Calculations on bcc metallic silver (+3.6% strain along the [001] axis, no transverse cell relaxation) with LDA yield a N(E) within ~0.2 eV of EF of 0.289 states/eV per atom, a mean Fermi speed of 13.63 10⁵ m/s, a strain energy per atom of 5.293 meV per atom and a σ_uniaxial (tensile > 0) of 3.394 GPa.
With HSE, we obtain for C3Hf4O (R-3m) a N(E) within ~0.2 eV of EF of 0.232 states/eV per atom.